Within r2SCAN + dilute-defect thermodynamics, molybdenum disilicide in I4/mmm (Mo-rich by 0.2 at.%) (remark: this method missed its lab check on diffusion in compounds; a lower path may exist; may not be converged with the cell's size) is found to have an effective activation energy for diffusion along c via the Si antisite-vacancy pair at 300 °C (formation + migration) of 19.72 eV, an effective diffusion activation energy, interstitial Mo, c direction, 300 °C, including formation and migration contributions of 8.73 eV and an effective diffusion activation energy, interstitial Si, c direction, 300 °C, including formation and migration contributions of 9.20 eV.